Computed values

Lu₄Hf₃O₁₂ in R3
functional: r2SCAN
magnetization M: 0.00 μB per atom

LaBiNi2O6 in P21/m
functional: r²SCAN+U
magnetization M: 0.00 μB per atom

Ca₂BiIrO₆ in R-3
functional: r2SCAN
magnetization M: 0.00 μB per atom

KZnAs in P6₃/mmc
functional: r²SCANh
magnetization M: 0.00 μB per atom

LiMnFeO₄ in Pmn2₁
functional: r²SCAN+U
magnetization M: 0.00 μB per atom

MgXeF₄ in P4/mmm
functional: PBE
magnetization M: 0.00 μB per atom

NaMn3O6 in Cm
functional: PBE
magnetization M: 0.20 μB per atom

ReCl4 in Fdd2
functional: r²SCAN+rVV10
magnetization M: 0.00 μB per atom

HgTlSi7As in R3m
functional: r²SCAN+rVV10
magnetization M: 0.00 μB per atom

Ca3Rh4Ge4 in I-43m
functional: r2SCAN
magnetization M: 0.00 μB per atom

K₂BaWO₅ in Imm2
functional: r2SCAN
magnetization M: 0.00 μB per atom

NaWSbO6 in Pc
functional: r2SCAN
magnetization M: 0.00 μB per atom